Computed values

Al₂GaYN₄ (Pmm2) by r²SCAN (remark: doubtful) => harmonic average of the effective mass of holes over crystal directions 0.490 m_0
C15 Fe₂Zr (Fd3̄m) by PBE => density of electronic states g(E) within roughly 0.2 eV on either side of the Fermi level 0.819 states/eV per atom, spin polarization ratio near the Fermi energy -15.58 %, largest on-site spin moment 1.786 μB [measured: ordered moment 1.56 μB (MgCu2 type, for Fe)]